Simulation summary

silver thallium iodide (AgTlI2) (No. 140), (100)-oriented surface, 12.3 Å film | r2SCAN+SOC (remark: doubtful: it includes the strain energy of another functional's geometry) | surface energy: 0.15 J/m²
RuCoNi2 intermetallic (No. 166), (11-20)-oriented surface, 6.3 Å film | PBEsol | surface energy: 2.72 J/m²